Computed values

According to DFT (r2SCAN), CuZn (Pnma) has a nearest neighbours (Cu–Zn) of 2.56 Å.
According to r2SCAN+rVV10, C6H10INO2 (P-1) has a nearest neighbours (H–N) of 1.02 Å, a nearest neighbours (C–H) of 1.09 Å, a nearest neighbours (C–O) of 1.22 Å, a nearest neighbours (C–N) of 1.34 Å and a nearest neighbours (C–I) of 2.20 Å.
According to DFT (r2SCAN), Ag3Ga2Sn (Cmcm) has a nearest neighbours (Ag–Ga) of 2.72 Å, a nearest neighbours (Ag–Ag) of 2.78 Å and a nearest neighbours (Ag–Sn) of 2.87 Å.
According to r2SCAN+rVV10, Ag2AsBiRb4 (Amm2) has a nearest neighbours (Ag–As) of 2.54 Å, a nearest neighbours (Ag–Bi) of 2.76 Å, a nearest neighbours (Rb–Rb) of 3.51 Å and a nearest neighbours (Rb–As) of 3.62 Å.
According to DFT (r2SCAN), AlGa2Ru3 (Cmmm) has a nearest neighbours (Ru–Ga) of 2.57 Å and a nearest neighbours (Ru–Al) of 2.59 Å.
According to r2SCAN+rVV10, CdPaBr6 (C2/m) has a nearest neighbours (Cd–Br) of 2.75 Å and a nearest neighbours (Pa–Br) of 2.77 Å.
At the DFT (r2SCAN) level, Co2Ni (Immm) shows a nearest neighbours (Co–Co) of 2.42 Å and a nearest neighbours (Ni–Ni) of 2.42 Å.
According to DFT (r2SCAN), Co2Fe3Ir (Cmmm) has a nearest neighbours (Fe–Co) of 2.44 Å and a nearest neighbours (Fe–Ir) of 2.54 Å.
According to r2SCAN+U, BaLaO5Ti2 (P4/mmm) has a nearest neighbours (Ti–O) of 2.00 Å, a nearest neighbours (La–O) of 2.63 Å and a nearest neighbours (Ba–O) of 2.82 Å.
At the r2SCAN+rVV10 level, Al2Br8Eu (P2/c) shows a nearest neighbours (Al–Br) of 2.31 Å and a nearest neighbours (Eu–Br) of 3.13 Å.
At the DFT (r2SCAN) level, NpO8Pa2Pb (I-4m2) shows a nearest neighbours (Pa–O) of 2.31 Å, a nearest neighbours (Np–O) of 2.36 Å and a nearest neighbours (Pb–O) of 2.51 Å.
According to r2SCAN+U, Co2La7LiO16Sr (P1) has a nearest neighbours (Co–O) of 1.82 Å, a nearest neighbours (Li–O) of 1.94 Å, a nearest neighbours (La–O) of 2.27 Å and a nearest neighbours (Sr–O) of 2.57 Å.
At the DFT (r2SCAN) level, B6Hf2V (P6/mmm) shows a nearest neighbours (B–B) of 1.75 Å, a nearest neighbours (V–B) of 2.44 Å and a nearest neighbours (Hf–B) of 2.47 Å.
At the r2SCAN+rVV10 level, Hg2I6In2Pa (C2/m) shows a nearest neighbours (Pa–I) of 3.02 Å, a nearest neighbours (In–I) of 3.36 Å and a nearest neighbours (Hg–I) of 3.66 Å.
According to r2SCAN+rVV10, LaNd2Te6Tl3 (C2/m) has a nearest neighbours (Nd–Te) of 3.18 Å, a nearest neighbours (La–Te) of 3.22 Å and a nearest neighbours (Tl–Te) of 3.43 Å.
At the r2SCAN+rVV10 level, GeRbSnTe3 (Cmcm) shows a nearest neighbours (Ge–Te) of 2.65 Å, a nearest neighbours (Sn–Te) of 3.09 Å and a nearest neighbours (Rb–Te) of 3.70 Å.
At the r2SCAN+U level, Co2Gd5O12 (P1) shows a nearest neighbours (Co–O) of 1.80 Å and a nearest neighbours (Gd–O) of 2.29 Å.
According to DFT (r2SCAN), Ca2LaGe4 (Immm) has a nearest neighbours (Ge–Ge) of 2.54 Å, a nearest neighbours (Ca–Ge) of 3.07 Å and a nearest neighbours (La–Ge) of 3.29 Å.
According to DFT (r2SCAN), B2Ir2Sm (Fddd) has a nearest neighbours (Ir–B) of 2.07 Å and a nearest neighbours (Sm–B) of 2.99 Å.
According to DFT (r2SCAN), AgLa6Ni3 (P2_1/m) has a nearest neighbours (Ni–Ni) of 2.47 Å, a nearest neighbours (La–Ni) of 2.73 Å and a nearest neighbours (La–Ag) of 3.13 Å.
According to DFT (r2SCAN), Th2Co7 (R-3m) has a nearest neighbours (Co–Co) of 2.41 Å and a nearest neighbours (Th–Co) of 2.84 Å.
At the DFT (r2SCAN) level, F5KLiPd (C2/c) shows a nearest neighbours (Li–F) of 1.90 Å, a nearest neighbours (Pd–F) of 1.96 Å and a nearest neighbours (K–F) of 2.58 Å.
According to r2SCAN+rVV10, MnNb3Te6 (P6322) has a nearest neighbours (Mn–Te) of 2.79 Å and a nearest neighbours (Nb–Te) of 2.79 Å.
At the DFT (r2SCAN) level, AuMg2Rh2Sc5 (P4/mbm) shows a nearest neighbours (Sc–Rh) of 2.61 Å, a nearest neighbours (Sc–Au) of 2.92 Å and a nearest neighbours (Mg–Rh) of 3.04 Å.